First-principles data

Crystal & Symmetry & Case & Method & Surface energy per unit area [J/m²] \\
\hline
Ta$_{3}$In$_{2}$CoBa$_{6}$O$_{18}$ (01-12) & R-3m & spin-unpolarized & r2SCAN+rVV10 & 1.54 \\